Simulation summary

| Crystal | System | Theory | Result |
|---|---|---|---|
| rutile GeO2 | substitutional Ir impurity at the Ge site (Ir_Ge) | r2SCAN | distance from the Ir atom to its nearest neighbour, O (charge +2) 1.89 Å; displacement of the Ir atom from the lattice site (charge +2) 0.01 Å; distance from the Ir atom to its nearest neighbour, O (charge +1) 1.93 Å; displacement of the Ir atom from the lattice site (charge +1) 0.00 Å; distance from the Ir atom to its nearest neighbour, O (charge 0) 1.95 Å; displacement of the Ir atom from the lattice site (charge 0) 0.00 Å |
| rhombohedral BaTiO3 | substitutional Ir impurity at the Ti site (Ir_Ti) | r2SCAN | distance from the Ir atom to its nearest neighbour, O (charge +5) 1.88 Å; displacement of the Ir atom from the lattice site (charge +5) 0.12 Å; distance from the Ir atom to its nearest neighbour, O (charge +4) 1.88 Å; displacement of the Ir atom from the lattice site (charge +4) 0.12 Å; distance from the Ir atom to its nearest neighbour, O (charge +3) 1.90 Å; displacement of the Ir atom from the lattice site (charge +3) 0.12 Å |